First-principles data

crystal  space group  case  method  remark  maximum zone-center phonon frequency (no LO-TO splitting) [cm-1]
ordered Ba0.5Sr0.5AlAs  #6  -  MACE-MPA-0 (machine-learned potential)  without LO-TO splitting  264
anti-Ruddlesden-Popper Ca4Sb2O  I4/mmm  on the lattice of Ca4Bi2O  DFT (PBEsol)  without LO-TO splitting  313
potassium scandium oxide KScO2  #166  +3% uniaxial strain parallel to [1-100]  PET-MAD-S 1.6 (machine-learned potential)  without LO-TO splitting  508
PbSi3C4  P3m1  +0.75% uniaxial strain along [11-20]  DFT (PBE)  without LO-TO splitting  875
cadmium sulfide CdS2  #205  at the lattice parameters of ZnS2  PET-MAD-S 1.6 (machine-learned potential)  without LO-TO splitting  580
ordered In0.5Al0.5As0.5Sb0.5  #25  under biaxial strain of -1.2% in the (001) plane  PET-MAD-S 1.6 (machine-learned potential)  without LO-TO splitting  333
HfZrO4  Cmmm  +1.6% uniaxial strain along [001]  DFT (PBEsol)  without LO-TO splitting  781
tungsten sulfide WS2  -  2D sheet  DFT (r2SCAN)  without LO-TO splitting  436